Computed values

r2SCAN predicts that a Zn atom (bonded to 5 O; 3.73 Å from the defect) at an O vacancy (charge +2; the missing O was bonded to 1 In, 1 Ga and 2 Zn; nearest metals Ga at 2.0 Å, Zn at 2.1 Å, Zn at 2.2 Å, In at 2.4 Å and Ga at 3.5 Å) in amorphous InGaZnO₄ (a-InGaZnO₄) (remark: not checked against measurements; a learned potential made the glass; without the cell's charged background, about 0.2 eV higher per unit of positive charge; with the core hole its sign may differ) has a Zn 1s XPS binding energy shift (initial-state approximation) referenced to the mean of all Zn sites in the defect-free film of -0.15 eV and a Zn 1s binding energy shift in the initial-state approximation, relative to the same atom without the defect of 0.09 eV.